## gaseous CrF4
ωB97M(2)//PBE0-D3(BJ) results
E<sub>BS</sub> − E<sub>T</sub> (broken-symmetry singlet vs triplet): 56.1 kJ mol⁻¹